{"compound": "antiparallel bilayer of GaSe-type AlTe on InSe midway between AbbA BaaB and AbbA CbbC stacking", "system": "stacking written from the bottom layer up, anion sites capitalized, lattice mismatch fully accommodated by strain", "method": "r²SCAN+rVV10", "remark": "not checked against measurements", "energy relative to AbbA BaaB stacking [meV per unit cell]": 17.34, "interlayer separation measured between the facing planes of atoms [Å]": 3.493, "Δφ (electrostatic potential in vacuum, above minus below) [mV]": 100.7}
{"compound": "Pt", "space_group": "Fm-3m", "system": "interstitial F diffusion, at the highest-energy saddle point for 3D diffusion, F coordinated by 4 Pt", "method": "r²SCAN", "remark": "run without spin, though r2SCAN would give the crystal moments", "nearest F–Pt separation [Å]": 2.00, "distance from F to the nearest ideal Pt lattice site [Å]": 1.44, "site-to-site distance d for the F jump [Å]": 1.97}